Simulation summary

LDA run on ZrVS2Se2 (Pm), -1% uniaxial strain along [001] finished: density of states within about 0.2 eV of the Fermi level = 0.622 states/eV per atom, spin polarisation near the Fermi level = 39.93 %, largest spin moment on one atom = 0.698 μB
PBEsol run on Co2NiSi6 (Immm, #71) finished: volume = 13 Å³/atom
PBEsol run on GaLa2O6Ti (P4/mmm, #123) finished: density of states within about 0.2 eV of the Fermi level = 0.341 states/eV per atom, spin polarisation near the Fermi level = 39.10 %, largest spin moment on one atom = 0.282 μB
r2SCAN run on Rh3Pb2S2 (R-3m), on the lattice of Rh3Pb2Se2 finished: mean distance to the nearest neighbour = 2.498 Å, mean distance from the S site to its 3 nearest neighbours = 2.328 Å
r2SCAN run on ordered Ti0.5Zr0.5SSe, two-dimensional (2D) nanosheet finished: electron affinity = 5.6 eV
SevenNet-l3i5 (machine-learned potential) run on Ba3Zr2SnO9 (Cmmm) finished: energy of formation = -2.9 eV/atom
PET-MAD-S 1.6 (machine-learned potential) run on ordered Cd0.5Zn0.5WO4 (P2, #3) finished: bulk modulus = 134 GPa
PBEsol run on Al2AsBN4 (Cm, #8), P = 2 GPa finished: longest distance from Al to its first shell of neighbours = 1.924 Å, change in volume = -1.048 %
PET-MAD-S 1.6 (machine-learned potential) run on CaCuZn4 (Cmmm, #65) finished: volume = 16 Å³/atom
PBE run on fcc Pd, (110) plane strained biaxially by -1% finished: density of states within about 0.2 eV of the Fermi level = 2.224 states/eV per atom, mean Fermi velocity = 2.775 10⁵ m/s, mean in-plane stress, positive in tension = -2.264 GPa
LAK run on Ti2PdAu (Pmm2) finished: volume = 17 Å³/atom
r²SCAN+rVV10 run on OSb (Pm-3m, #221) finished: bulk modulus = 121 GPa
PBEsol run on NbB2 (P6/mmm), on the lattice of VB2 finished: bulk modulus = 567 GPa
HSE06@PBE run on ordered Cd0.25Zn0.75Se0.5Te0.5 (Pm, #6) finished: computed smallest direct gap = 1.415 eV
PBEsol run on ordered PbS0.25Se0.75 (Imma, #74) finished: volume = 27 Å³/atom
MACE-MPA-0 (machine-learned potential) run on SiGe (Ama2), -1% uniaxial strain along [010] finished: volume = 22 Å³/atom
PBE run on ordered Sn0.5Si0.5C (P6_3mc, #186), (0001) plane strained biaxially by -2.4% finished: strain normal to the (0001) plane = 0.679 %
PET-OMAD-S (machine-learned potential) run on O12ReTeW2 (Pmmm, #47) (remark: without LO-TO splitting) finished: top optical phonon = 939 cm-1
r2SCAN run on ordered Zr0.5Ti0.5PdSi2 (Pm, #6), (100) plane strained biaxially by +2% finished: longest distance from Ti to its first shell of neighbours = 2.757 Å, strain normal to the (100) plane = -2.168 %
PBEsol run on Cu3Al2 (C2/m) finished: shortest distance from Cu to its first shell of neighbours = 2.524 Å, longest distance from Cu to its first shell of neighbours = 3.309 Å
r2SCAN run on ordered Sn0.5Ge0.5S1.5Se0.5 (P1, #1), (001) plane strained biaxially by -1.5% finished: lattice constant a = 5.748 Å, lattice constant b = 5.855 Å, lattice constant c = 6.296 Å, density = 3.730 g/cm³, mean distance to the nearest neighbour = 2.279 Å, shortest distance from Se to its first shell of neighbours = 2.356 Å
PBEsol run on WTiO4 (Pnc2), -1.6% uniaxial strain along [100] finished: lattice constant a = 4.862 Å, lattice constant b = 4.650 Å, lattice constant c = 5.640 Å, density = 7.703 g/cm³, mean distance to the nearest neighbour = 1.940 Å, shortest distance from O to its first shell of neighbours = 1.925 Å
PBE run on PbSe, two-dimensional (2D) nanosheet finished: electron affinity = 3.2 eV
LDA run on Co5NiTa2Ti2 (P4mm, #99) finished: density of states within about 0.2 eV of the Fermi level = 1.358 states/eV per atom, spin polarisation near the Fermi level = -3.18 %, largest spin moment on one atom = 0.213 μB
PBE+D3(BJ) run on ordered W0.75Mo0.25S0.5Te1.5 (Pm, #6), (001) plane strained biaxially by +2% finished: volume = 23 Å³/atom
PET-OMat-S (machine-learned potential) run on CCrNTi (P4/mmm, #123), uniaxial [100] strain of -1% (remark: not the ground state) finished: energy relative to the unstrained cell = 0.737 meV/atom, uniaxial stress, positive in tension = -2.523 GPa
PBE run on Co4GaGe3 (Pmc21) finished: density of states within about 0.4 eV of the Fermi level = 0.842 states/eV per atom
PBEsol run on TiTa2WCo8 (P3m1) (remark: doubtful) finished: net moment = 0.2 μB/atom
PBEsol run on CrFePt2 (Pmmm, #47) (remark: doubtful: it includes the strain energy of another functional's geometry) finished: energy of formation = -0.2 eV/atom
optB88-vdW run on WO2 (Fm-3m), at 6 GPa finished: density of states within about 0.2 eV of the Fermi level = 1.507 states/eV per atom, mean Fermi velocity = 1.998 10⁵ m/s
SevenNet-0+D3(BJ) (machine-learned potential) run on InScAl2O6 (P21/c) finished: energy of formation = -2.7 eV/atom
GFN1-xTB (tight binding) run on hcp Cu, (0001) plane strained biaxially by -2% finished: energy relative to the unstrained cell = 4.023 meV/atom, mean in-plane stress, positive in tension = -2.579 GPa